Task: estimate the r2SCAN result for Sc8AsSe3S4 (R-3m).
Answer: ε′(633 nm) -3.4 and imaginary part of the dielectric constant at a wavelength of 633 nm 4.7

Task: estimate the r2SCAN result for TbIr2Si2 (P4/nmm, #129).
Answer: ε′(633 nm) -1.2 and imaginary part of the dielectric constant at a wavelength of 633 nm 17

Task: estimate the r2SCAN result for Ca2Rh4Ga3Ge (P-4m2).
Answer: ε′(633 nm) -5.8 and imaginary part of the dielectric constant at a wavelength of 633 nm 19

Task: estimate the r2SCAN result for Y3Ni2In4 (P-6).
Answer: ε′(633 nm) 2.4 and imaginary part of the dielectric constant at a wavelength of 633 nm 25

Q: What does r2SCAN give for Hf2Ni3Zn (P4mm, #99)?
A: The ε′(633 nm) is 12 and the imaginary part of the dielectric constant at a wavelength of 633 nm is 17.

Q: What does r2SCAN give for Sc3RhCu (Cmcm, #63)?
A: The ε′(633 nm) is -3.5 and the imaginary part of the dielectric constant at a wavelength of 633 nm is 9.0.

Task: estimate the r2SCAN result for Na3Sr(O2)4 (Fmmm).
Answer: ε′(633 nm) 0.89 and imaginary part of the dielectric constant at a wavelength of 633 nm 0.04

Q: What does r2SCAN give for Ca3Cu2Au9 (Immm, #71)?
A: The ε′(633 nm) is -6.7 and the imaginary part of the dielectric constant at a wavelength of 633 nm is 11.

Task: estimate the r2SCAN result for Mg2Ag4Sn (Immm, #71).
Answer: ε′(633 nm) -12 and imaginary part of the dielectric constant at a wavelength of 633 nm 15

Q: What does r2SCAN give for NbPd2 (Immm)?
A: The ε′(633 nm) is 3.1 and the imaginary part of the dielectric constant at a wavelength of 633 nm is 24.

Task: estimate the r2SCAN result for Hf2CoZn (P4/mmm).
Answer: ε′(633 nm) 3.5 and imaginary part of the dielectric constant at a wavelength of 633 nm 23

Q: What does r2SCAN give for SrCa2Ir (Cmcm)?
A: The ε′(633 nm) is -1.4 and the imaginary part of the dielectric constant at a wavelength of 633 nm is 15.